crystal & symmetry & system & method & result \\
\hline
SrFePt & Imma & -1.2% uniaxial strain along [100] & PBEsol & magnetic moment per atom 0.9 Bohr magnetons per atom \\
orthorhombic Al1 In1 O4 Zn1 & No. 74 & - & PBE & harmonic mean of the directional hole effective masses 1.575 mₑ \\